Formula, Symmetry, System, Functional, Result
Zn3TeSe2, P3m1, -, r2SCAN+rVV10, volume 24.3 Å³ per atom
monoclinic AgInSe₂O₈, C2/m, (001) slab, DFT-r2SCAN, surface energy 0.35 J/m²
trigonal Mg₂ZnO₃ (magnesium zinc oxide), P3̄m1, P at an interstitial site, "r2SCAN, against HSE06's band edges", "defect's donor level, below the conduction-band bottom 1.86 eV; defect's acceptor level, above the valence-band top 3.26 eV; defect's deepest level, from the nearer band edge 2.01 eV"
KIn2Bi3, P-421m, (201) surface, r2SCAN+rVV10, surface energy 0.45 J/m²
orthorhombic ZrTi₂O (zirconium titanium oxide), Cmmm, (001) slab, r2SCAN+rVV10, work function 3.78 eV
tetragonal TbZn₂Ga₂ intermetallic, I4/mmm, (103) slab, DFT-r2SCAN, work function 4.14 eV
W2N3, Cm, "neutral N vacancy, N-rich", DFT-r2SCAN, defect formation energy 2.67 eV
ZrTaBe4, F-43m, -, DFT-r2SCAN, bulk modulus 135 GPa